Simulation summary

formula & symmetry & case & method & resistivity from phonons at 300 K (in the basal plane) [μΩ cm] & resistivity from phonons at 300 K (along c) [μΩ cm] & electron-phonon coupling constant λ & electrons' mean free path at 300 K [nm] \\
\hline
La$_{3}$P$_{2}$S & P$\bar{3}$m1 & - & r²SCAN & 20.64 & 25.92 & 0.222 & 11.86 \\
PtAg & P$\bar{3}$m1 & - & GGA-PBEsol & 6.465 & 7.737 & 0.268 & 14.95 \\
ordered Sr$_{1.5}$Ca$_{0.5}$Li & P4/mmm & lattice fixed to that of Sr$_{3}$CaZn$_{2}$ & GGA-PBEsol & 25.28 & 35.13 & 0.274 & 7.647 \\
V$_{2}$GaC & R3m & lattice fixed to that of Ta$_{2}$GaC & GGA-PBEsol & 30.90 & 86.42 & 0.356 & 3.920 \\
YIrGa$_{5}$ & P4/mmm & - & r²SCAN & 17.34 & 25.23 & 0.411 & 9.114 \\
BaScMg$_{2}$In$_{2}$ & P$\bar{3}$m1 & - & r²SCAN & 41.44 & 124.9 & 0.454 & 4.792 \\
HfNi$_{6}$Al & P$\bar{6}$m2 & lattice fixed to that of HfNi$_{6}$Sn & r²SCAN & 47.33 & 24.57 & 0.236 & 7.966 \\
Mo3Ru2Cu & P4/mmm & - & r²SCAN & 16.62 & 36.48 & 0.930 & 3.657 \\
ordered Ta$_{1.5}$Nb$_{0.5}$HfC$_{3}$ & P3m1 & lattice fixed to that of Ta$_{3}$NbTi$_{2}$C$_{6}$ & GGA-PBEsol & 16.10 & 15.73 & 0.486 & 7.332 \\
Zr$_{3}$Ti$_{3}$Al$_{2}$Si & P$\bar{6}$2m & lattice fixed to that of Zr$_{3}$Ti$_{3}$Sn$_{2}$Si & r²SCAN & 166.7 & 61.40 & 0.659 & 1.903 \\
ScHfTi$_{2}$P$_{2}$ & I4mm & - & r²SCAN & 20.74 & 56.03 & 0.324 & 5.599 \\
NiZnAl & P42/mmc & - & r²SCAN & 5.128 & 9.686 & 0.222 & 18.54 \\